Simulation summary

[r²SCAN] rhombohedral CdZn2In2O6 (cadmium zinc indium oxide) in R3m, #160, (11-20) biaxial strain, ε = -1.5%: E(ε) − E(0) = 3.233 meV atom⁻¹, average in-plane stress (tensile positive) = -2.536 GPa